Simulation summary

compound; space group; case; method; result
Mg4PdAu2; R-3m; (0001) face, film thickness 14.6 Å; HSEsol; theoretical band gap 0.00 eV
inverse perovskite Sm3InN; -; tin replacing indium (SnIn), 1 of 8 replaced; HSEsol; "net spin moment of the cell 130.2 μB; largest spin moment on one atom 5.237 μB"
Ru7Rh2Ni; P3m1; platinum replacing rhodium (PtRh) (next to 6 Rh and 6 Ru), 25% Pt substitution; TM; density of states within about 0.4 eV of the Fermi level 1.047 states/eV per atom
MnZnCr4S8; I-4m2; tin replacing chromium (SnCr), 1 of 8 replaced; DFT-PBEsol; "net spin moment of the cell 10.1 μB; largest spin moment on one atom 3.828 μB"